Calculated properties

Calculations on cubic TaW2Co (Fm-3m) with r²SCAN (remark: not the ground state) yield a net magnetization of 0.5 μ_B/atom.